compound & case & functional & remark & infrared intensity (per cell, summed over both in-plane directions) [km/mol] \\
\hline
α-cristobalite SiO₂(101) surface with 4.9 single silanol groups per nm² & band of the Hf-O stretch of O bonded to Hf and Y (one mode per cell) at the reacting site after the step Y-O-H* + HfCl4 → Y-O-HfCl3* + HCl (earlier: YCp3 binds at O-H and loses Cp as CpH, then H2O replaces the grafted group's Cp with OH, releasing CpH (twice)), 1.6 nm² cell & DFT-PBEsol & not checked against measurements; another conformer than in r2SCAN+rVV10; one OH had gained or lost an atom beforehand, which the equation doesn't show; the product may have lower forms; rough, from few k-points & 620 \\